Simulation summary

monoclinic Ir10NbTa in C2/m was studied in r²SCAN, where its average distance from the Ta site to its 12 nearest neighbors equals 2.740 Å.
monoclinic Ag4Ta in C2/m was studied in PBEsol, where its average distance from the Ta site to its 12 nearest neighbors equals 2.860 Å.